{"formula": "MoCs2I3Br3", "sg": "P-3m1, trigonal", "case": "+1% biaxial strain in the (0001) plane", "xc": "r2SCAN", "density of states within about 0.4 eV of the Fermi level [states/eV per atom]": 0.486, "spin polarisation near the Fermi level [%]": 76.46, "largest spin moment on one atom [μB]": 1.892, "energy relative to the unstrained cell [meV/atom]": 0.583, "mean in-plane stress, positive in tension [GPa]": 0.301}
{"formula": "ZnCoHfSc", "sg": "P4mm, tetragonal", "case": "spins alternating (001) planes", "xc": "TASK", "density of states within about 0.4 eV of the Fermi level [states/eV per atom]": 0.463}
{"formula": "Cr4WMn", "sg": "Pmma, orthorhombic", "xc": "TM", "density of states within about 0.4 eV of the Fermi level [states/eV per atom]": 0.947, "spin polarisation near the Fermi level [%]": -8.04, "largest spin moment on one atom [μB]": 2.855}
{"formula": "Sn6S5", "sg": "C2/m, monoclinic", "xc": "r2SCAN", "density of states within about 0.4 eV of the Fermi level [states/eV per atom]": 0.265}
{"formula": "Ba2Ca2Hg4BiSb3", "sg": "Cm", "xc": "PBEsol", "density of states within about 0.4 eV of the Fermi level [states/eV per atom]": 0.348}
{"formula": "PbSnRh6", "sg": "Cm, monoclinic", "xc": "PBEsol", "density of states within about 0.4 eV of the Fermi level [states/eV per atom]": 1.100, "energy relative to the Cmmm order [meV/atom]": -2.039}
{"formula": "Sn3Cu2AuPd6", "sg": "Pmmm, orthorhombic", "xc": "r2SCAN+SOC", "density of states within about 0.4 eV of the Fermi level [states/eV per atom]": 0.426}
{"formula": "Al8AuPd7", "sg": "Cm, monoclinic", "xc": "HSE06", "density of states within about 0.4 eV of the Fermi level [states/eV per atom]": 0.297}